hexagonal GST-147 (space group P-3m1), Ta incorporated on the Sb sublattice (Ta_Sb) (site 2 of 2), 1 in 12 by r2SCAN+rVV10 => length of lattice vector a 4.269 Å, length of lattice vector c 23.77 Å, average distance from the dopant site to its 6 nearest neighbors 2.838 Å, per-atom volume change ΔV/V_0 -0.559 %
Fe4CoAl5 (space group P4/mmm), neutral Al-site vacancy (V_Al) (site 2 of 3), 40-atom cell, from the pure elements by PBEsol => defect formation energy 3.59 eV
U2Fe2Sn (space group P4/mbm), (100) surface, 7.2 Å film by LDA (remark: doubtful: it includes the strain energy of another functional's geometry) => surface energy 1.86 J m⁻²
InTeI (space group C2/m), Se substituting for I, 1 in 12 by r2SCAN+D3(BJ) => length of lattice vector a 15.79 Å, cell parameter along the b axis 4.382 Å, length of lattice vector c 7.523 Å, mean separation between the doped site and its nearest neighbour (NN) 2.525 Å, per-atom volume change ΔV/V_0 -0.828 %
InGaSSe (space group P2/m), (1 0 0) slab, 9.4 Å film by LDA => vacuum work function 4.74 eV
NbIrCu4 (space group F-43m), Pd substituting for Cu, 1 in 16 by PBEsol => D(E) averaged from about 0.4 eV below to about 0.4 eV above E_F 0.421 states/eV per atom
ZrFeZn4 (space group F-43m) by PBEsol => D(E) averaged from about 0.4 eV below to about 0.4 eV above E_F 0.241 states/eV per atom
B6N5P (space group Pmm2), neutral B vacancy (site 2 of 4), 48-atom cell by r2SCAN => mean radial displacement of the defect's first coordination shell (positive outward) 0.224 Å, largest displacement magnitude among host-lattice atoms 0.323 Å
ZrGa2Al (space group I-4m2), neutral Ga-on-Al antisite defect (Ga_Al), 36-atom cell by HSE06 => D(E) averaged from about 0.4 eV below to about 0.4 eV above E_F 0.241 states/eV per atom
SnGeO3 (space group P21/c) by rVV10 (remark: without LO-TO splitting) => top zone-centre optical mode 724 cm^-1
ordered Sn0.25Si0.75 (space group Pmmn), neutral Sn-site vacancy (V_Sn), 32-atom cell, Sn-rich by GAM (remark: doubtful: it includes the strain energy of another functional's geometry) => defect formation energy 3.36 eV
CrCo3 (space group Pm-3m), (1 1 1) slab, 6.0 Å film by PBEsol (remark: doubtful) => net magnetic moment μ 0.33 μ_B/atom
Mn2Hg5 (space group P4/mbm) by LDA => net magnetic moment μ 1.07 μ_B/atom
Li2VGeO5 (space group P4/nmm), Pb incorporated on the Ge sublattice (Pb_Ge), 1 in 4 by HSEsol (remark: doubtful) => theoretical max. energy gap near E_F 2.192 eV
Mg2LaSnGe (space group I4mm), (1 0 0) slab, 11.0 Å film by LDA => vacuum work function 3.90 eV
CuSbS (space group Pnma), (0 1 0) slab, 5.9 Å film by r2SCAN => electron affinity χ 4.41 eV